1. an adlayer of chd on Rh(100), 1.82 nm² cell, chd: 1,3-cyclohexadiene: rev-vdW-DF2 work function at a coverage of 2.8 per nm² 3.54 eV, Δq_Bader per adsorbate (mean, negative for electron gain) at 2.8 nm⁻² -0.28 e
2. tetragonal W2N (I4_1/amd), free-standing [100] nanowire (d = 0.57 nm), 9-atom W6N3 repeat unit: RPBE on rescaled r2SCAN geometries (remark: this method missed its lab check on elements' work functions; partly reconstructed from the ideal cut) work function Φ 3.97 eV
3. initially bare Mo(100), after adsorbing 2.5 H per nm², 0.79 nm² cell: rev-vdW-DF2//r2SCAN+rVV10 (remark: r2SCAN+rVV10 missed its lab check on level shifts; r2SCAN+rVV10's magnetism here may be an artefact) WF 4.61 eV, change in surface work function compared with the surface before modification 0.25 eV
4. adlayer of N(CH3)3 on Al/Cu-terminated θ-CuAl2(101), supercell area of 1.41 nm²: rev-vdW-DF2 work function at a coverage of 2.8 per nm² 2.30 eV, Δq_Bader per adsorbate (mean, negative for electron gain) at 2.8 nm⁻² -0.13 e
5. hexagonal Ru (P6_3/mmc), free-standing (10-10) slab, 1.17 nm thick,, ordered chlorine adlayer of 8.7 atoms per nm² on top of a slab of 10 atomic layers, each face cut at a plane of ruthenium 0.78 Å above the next plane: RPBE on rescaled r2SCAN geometries (remark: this method missed its lab check on elements' work functions) average work function of the top and bottom surfaces 4.84 eV
6. orthorhombic TiSi2 (Fddd), free-standing (111) slab, 0.87 nm thick,, a the shortest and c the longest lattice parameter, 14-atomic-layer film, Si-terminated top and bottom by a cut 0.28 Å above the next Si layer, Cl coverage of 4.4 atoms/nm² as an ordered layer on the top face: r2SCAN (remark: this method missed its lab check on elements' work functions) average work function of the top and bottom surfaces 4.94 eV
7. cubic AlRu (Pm-3m), free-standing [110] nanowire (d = 1.83 nm), 84-atom Al42Ru42 repeat unit: r2SCAN (remark: this method missed its lab check on elements' work functions; magnetic here, unlike the bulk, perhaps spuriously) work function Φ 4.34 eV